Computed values

When CdAuPd2 in #123 is calculated with DFT (r2SCAN), the enthalpy of formation is -0.3 eV/atom.

When Mo2C8O2NCl2F2 in Amm2 is calculated with r²SCAN+rVV10, the enthalpy of formation is -0.9 eV/atom.